Computed values

ordered GaP0.8As0.2 in #8 | SevenNet-l3i5 (machine-learned potential) | G_Hill: 37.14 GPa | VRH Young's modulus: 94.55 GPa | Poisson's ratio (Voigt–Reuss–Hill average): 0.273 | Vickers hardness HV from an empirical formula: 5.608 GPa | polycrystalline longitudinal elastic wave velocity vl: 5.282 km/s | polycrystalline shear wave velocity: 2.952 km/s